With LDA, we obtain for Ge5SnSe4Te2 (Pmm2, orthorhombic) an electronic density of states near the Fermi level (within about 0.4 eV) of 0.337 states/eV per atom. With r2SCAN+rVV10, we obtain for Rh6AgAuZn4 (I4/mmm, tetragonal) an electronic density of states near the Fermi level (within about 0.4 eV) of 1.017 states/eV per atom. With LAK, we obtain for NbMo2CrN4 (P3m1, trigonal) (P3m1 order with 4% unlike pairs) an electronic density of states near the Fermi level (within about 0.4 eV) of 0.538 states/eV per atom. With r2SCAN, we obtain for Hf2SnV2S10 (P-3m1, trigonal) (on the lattice of Hf2SnV2Se10) an electronic density of states near the Fermi level (within about 0.4 eV) of 0.359 states/eV per atom, a spin polarization P close to the Fermi level of 86.63 % and a largest local magnetic moment (spin contribution) of 1.465 μB. Calculations on RuCoNiAl3 (P-3m1, trigonal) (P-3m1 order with 0% unlike pairs) with r2SCAN yield an electronic density of states near the Fermi level (within about 0.4 eV) of 0.431 states/eV per atom and an energy relative to the P3m1 ordering of 3.132 meV per atom. Calculations on Zr2TiV6Mn3 (Immm) (-1% uniaxial strain along [001]) with r2SCAN+rVV10 yield an electronic density of states near the Fermi level (within about 0.4 eV) of 0.973 states/eV per atom. With r2SCAN, we obtain for Pt4ZrSTe9 (Cm, monoclinic) (on the lattice of Hf4ZrSTe9) an electronic density of states near the Fermi level (within about 0.4 eV) of 0.245 states/eV per atom. With HSE06, we obtain for YFeCd5 (P4/mmm, tetragonal) (+1.6% biaxial strain in the (110) plane, other dimensions held) (remark: not the ground state) an electronic density of states near the Fermi level (within about 0.4 eV) of 0.470 states/eV per atom and a largest local magnetic moment (spin contribution) of 3.146 μB. With PBEsol, we obtain for TaNb11 (Immm) (+1% biaxial strain in the (010) plane, other dimensions held) an electronic density of states near the Fermi level (within about 0.4 eV) of 1.441 states/eV per atom, an energy difference ΔE with respect to the unstrained lattice of 3.668 meV per atom and a mean in-plane stress σ_∥ (positive = tensile) of 3.802 GPa. Calculations on C4N5S3 (P-1, triclinic) (at 2 GPa) with r2SCAN+D3(BJ)-ATM yield an electronic density of states near the Fermi level (within about 0.4 eV) of 0.163 states/eV per atom. Calculations on Si2CGe (Cmm2, orthorhombic) with LDA yield an electronic density of states near the Fermi level (within about 0.4 eV) of 0.058 states/eV per atom. With HISS, we obtain for VWMoPd (P4mm, tetragonal) (P4mm order with 29% unlike pairs) an electronic density of states near the Fermi level (within about 0.4 eV) of 0.459 states/eV per atom. With BEEF-vdW, we obtain for Ni4AuAgIn6 (P2/m) an electronic density of states near the Fermi level (within about 0.4 eV) of 0.505 states/eV per atom. With r2SCAN, we obtain for ZrTaMo2S8 (Pmm2, orthorhombic) (+1% biaxial strain in the (010) plane) an electronic density of states near the Fermi level (within about 0.4 eV) of 0.483 states/eV per atom. With SCAN, we obtain for Ge3Sn4 (R3c, rhombohedral) an electronic density of states near the Fermi level (within about 0.4 eV) of 0.427 states/eV per atom. Calculations on NbWC2 (Pmm2, orthorhombic) (+3% uniaxial strain along [100]) with r2SCAN yield an electronic density of states near the Fermi level (within about 0.4 eV) of 0.513 states/eV per atom, an energy difference ΔE with respect to the unstrained lattice of 22.30 meV per atom and a uniaxial stress σ (positive in tension) of 21.55 GPa. Calculations on Mo2CAs (Pmm2, orthorhombic) with PBEsol yield an electronic density of states near the Fermi level (within about 0.4 eV) of 0.477 states/eV per atom. With r2SCAN+rVV10, we obtain for FeZn13 (C2/m) (-1.2% biaxial strain in the (001) plane) an electronic density of states near the Fermi level (within about 0.4 eV) of 0.272 states/eV per atom. With rVV10, we obtain for TaNb2WSe8 (Pmm2) an electronic density of states near the Fermi level (within about 0.4 eV) of 0.611 states/eV per atom, a VRH shear modulus G of 22.88 GPa, an isotropic Young's modulus in the Voigt–Reuss–Hill (VRH) scheme of 58.98 GPa and a Poisson's ratio (Hill) of 0.289. Calculations on V5S4Se6 (P3m1) (-2.4% uniaxial strain along [1-100]) with r2SCAN+D3(BJ) yield an electronic density of states near the Fermi level (within about 0.4 eV) of 0.620 states/eV per atom, an energy difference ΔE with respect to the unstrained lattice of 5.281 meV per atom and a uniaxial stress σ (positive in tension) of -3.858 GPa. Calculations on VO2 (Pbcn) with r2SCAN yield an electronic density of states near the Fermi level (within about 0.4 eV) of 0.339 states/eV per atom, a spin polarization P close to the Fermi level of 99.96 % and a largest local magnetic moment (spin contribution) of 1.141 μB. With HSE06, we obtain for Mn5C2 (C2/c, monoclinic) an electronic density of states near the Fermi level (within about 0.4 eV) of 0.692 states/eV per atom. With PBEsol, we obtain for ordered Hf2.5Zr0.5Se4 (P1, triclinic) (+1% uniaxial strain along [001], other dimensions held) an electronic density of states near the Fermi level (within about 0.4 eV) of 0.504 states/eV per atom, an energy difference ΔE with respect to the unstrained lattice of 1.069 meV per atom and a uniaxial stress σ (positive in tension) of 1.593 GPa. Calculations on HfPdPb (Pnma, orthorhombic) (on the lattice of HfCuPb) with r2SCAN yield an electronic density of states near the Fermi level (within about 0.4 eV) of 0.522 states/eV per atom.